DFT results

[r2SCAN on HSE06 geometries] bixbyite In2O3 (Ia-3, #206), substitutional Ca impurity at the In site, charge 0, spin 1/2, on the In site with 6 O at a mean 2.18 Å, about C1 symmetry, nucleus: In with 6 O at 2.12 to 2.24 Å, 2.23 Å from the atom with the most spin (remark: a lower, rearranged state exists; the isotropic part lacks core polarization): A_iso(¹¹⁵In) = -68.3 MHz, ¹¹⁵In dipolar hyperfine coupling T (A∥ = A_iso + 2T) = -2.79 MHz